Calculated properties

ZrS3 (P21/m), +6.75% shear deformation between [001] and [010] by r2SCAN+D3(BJ) => total energy per atom referenced to zero strain 5.853 meV per atom, τ 1.256 GPa
YScInN3 (Imm2), +1.5% uniaxial strain along [001] by PBEsol => average electron effective mass 0.38 m_e
Eu2AgAuAs2 (P-6m2), ε_[1-100] = +3%, uniaxial by HSE06 => calculated electronic band gap 0.00 eV
Hf2MnPt9 (I4/mmm) by PBEsol (remark: not the ground state) => DOS within ~0.4 eV of EF 0.554 states/eV per atom, spin polarisation near the Fermi level 20.66 %, maximum local spin moment 4.038 μ_B